| Compound | Space group | Method | Lowest optical phonon at the zone centre (negative if imaginary) [cm⁻¹] |
|---|---|---|---|
| Ru₄Co₃ | R3̄m, no. 166 | SevenNet-l3i5 (machine-learned potential) | 43.04 |
| Ag3Zn | C2/m | PET-OMat-S (machine-learned potential) | 50.38 |
| VWSi₄ | C2/m, no. 12 | PBEsol | 200.3 |
| Be₃ZnO₄ | Amm2, no. 38 | SevenNet-0 (machine-learned potential) | 100.4 |
| InGa₄P₅ | Cm, no. 8 | PET-MAD-S 1.6 (machine-learned potential) | 70.35 |
| Cd₅S₂Se₂Te | I4̄m2, no. 119 | PBEsol | 29.30 |
| HfWVC₃ | P3m1, no. 156 | PBE | 94.79 |
| BiSbTe3 | Cm | SevenNet-0+D3(BJ) (machine-learned potential) | 27.77 |
| HgZrS₃ | R3̄c, no. 167 | PBEsol | 22.68 |
| ZrTiGe₂Si₂ | F222, no. 22 | PBE | 107.6 |
| PtCu₄ | Immm, no. 71 | MACE-MPA-0 (machine-learned potential) | 81.13 |
| Sn₃ZnO₄ | Amm2, no. 38 | MACE-MPA-0+D3(BJ) (machine-learned potential) | 54.66 |
| Al₂PAs | R3m, no. 160 | PET-OMat-S (machine-learned potential) | 86.56 |
| HgZnSe₂ | P6₃mc, no. 186 | PBEsol | 21.61 |
| Ga5PAs2Sb2 | Imm2 | PBE | 51.07 |
| In₄GaSb₅ | Imm2, no. 44 | PBEsol | 35.41 |